Computed values

According to r²SCAN+SOC, Bi_Mg in AlB2-type magnesium diboride (4.17% Bi doping) has a density of states N(E) averaged over approximately EF ± 0.4 eV of 0.212 states/eV per atom.
At the mBEEF level, NiCoTi2Si2 (Pmc2_1, #26) (remark: doubtful: the average over energy may be far from the value at the Fermi level itself, and can even change the other way) shows a density of states N(E) averaged over approximately EF ± 0.4 eV of 0.673 states/eV per atom.
At the HSE level, V_Rh^{×} in Rh2CrSe4 (P-1, #2) (28-atom supercell) shows a density of states N(E) averaged over approximately EF ± 0.4 eV of 0.131 states/eV per atom, a spin polarization near the Fermi level of 3.95 %, a total magnetic moment per cell of 0.942 μB and a maximum spin magnetic moment on a single atom of 3.380 μB.
According to r²SCAN, Ni (Fm-3m) has a density of states N(E) averaged over approximately EF ± 0.4 eV of 1.215 states/eV per atom, a spin polarization near the Fermi level of -74.06 % and a maximum spin magnetic moment on a single atom of 0.751 μB. When Ni (Fm-3m) is measured, the ordered moment is 0.6 μB (fcc, for Ni, 0 K, neutron diffraction).
According to r²SCAN, P substituting for C (site 3 of 7) in Hf2Ta3V2C7 (R3m) (4.76% P) has a density of states N(E) averaged over approximately EF ± 0.4 eV of 0.315 states/eV per atom.
At the HSE level, In5Cu3Ni2 (Cm, #8) shows a density of states N(E) averaged over approximately EF ± 0.4 eV of 0.252 states/eV per atom.
At the HSE level, Ti substituting for Si in B20 NiSi (P213) (1 in 16) shows a density of states N(E) averaged over approximately EF ± 0.4 eV of 0.284 states/eV per atom.
According to r²SCAN+rVV10+SOC, Bi_As in ZnPd7As2Te2 (I4/mmm, #139) (1 out of 4) has a density of states N(E) averaged over approximately EF ± 0.4 eV of 0.406 states/eV per atom.
According to r²SCAN, Nb_Ru^{×} (4-fold site) in Ru5Nb3B2 (P4/mbm, #127) (40-atom supercell) has a density of states N(E) averaged over approximately EF ± 0.4 eV of 0.334 states/eV per atom.
According to HSE, Al_Ge in SnZr5Ge2 (Fmmm, #69) (1 out of 8) has a density of states N(E) averaged over approximately EF ± 0.4 eV of 0.708 states/eV per atom.
According to DFT-LDA, Hf2Zr3Se7Te3 (Cm) has a density of states N(E) averaged over approximately EF ± 0.4 eV of 0.239 states/eV per atom.
At the LDA (VWN) level, Cu3Li (Pm-3m, #221) shows a density of states N(E) averaged over approximately EF ± 0.4 eV of 0.297 states/eV per atom.
According to r²SCAN+rVV10, Cu_i^{×} in Si4C (Imm2, #44) (30-atom supercell) has a density of states N(E) averaged over approximately EF ± 0.4 eV of 0.115 states/eV per atom.
At the GGA-PBEsol level, Zn_In in InCo2U2 (P4/mbm, #127) (16.7% Zn doping) shows a density of states N(E) averaged over approximately EF ± 0.4 eV of 1.952 states/eV per atom.
According to PBEsol+U, TiTa2Sr3O9 (P-3m1, #164) has a density of states N(E) averaged over approximately EF ± 0.4 eV of 0.224 states/eV per atom.
At the r²SCAN+SOC level, Ag_Nb in Pt2Nb (Immm, #71) (1 out of 9) shows a density of states N(E) averaged over approximately EF ± 0.4 eV of 0.591 states/eV per atom.
According to GGA-PBEsol, Ti_Zr^{×} (site 2 of 2) in NbTi3Zr2N6 (Pmm2, #25) (48-atom supercell) has a density of states N(E) averaged over approximately EF ± 0.4 eV of 0.411 states/eV per atom.
At the r²SCAN level, Zn_Cu in AlCu2IrSc4 (R-3m, #166) (1 out of 8) shows a density of states N(E) averaged over approximately EF ± 0.4 eV of 0.564 states/eV per atom.
According to GGA-PBEsol, Si substituting for Al in Ta6AlGe (Pm-3) (1 in 4) has a density of states N(E) averaged over approximately EF ± 0.4 eV of 1.013 states/eV per atom.
At the HSE12s level, v_Hf^{×} in VNb2Hf2C5 (R-3m, #166) (40-atom supercell) shows a density of states N(E) averaged over approximately EF ± 0.4 eV of 0.209 states/eV per atom.
According to DFT-LDA, a neutral Ru vacancy (14-fold site) in Ru2RhNi2Al5 (P4mm) (40-atom cell) has a density of states N(E) averaged over approximately EF ± 0.4 eV of 0.427 states/eV per atom.
According to HSE, AuCu5Sn4Bi2 (P3m1) has a density of states N(E) averaged over approximately EF ± 0.4 eV of 0.348 states/eV per atom.
According to DFT-LDA, V_Sb^{×} (site 1 of 2) in In3NPSb (Cm, #8) (36-atom supercell) has a density of states N(E) averaged over approximately EF ± 0.4 eV of 0.128 states/eV per atom.
At the HSE level, ScNi2P2 (P-3m1) shows a density of states N(E) averaged over approximately EF ± 0.4 eV of 0.526 states/eV per atom.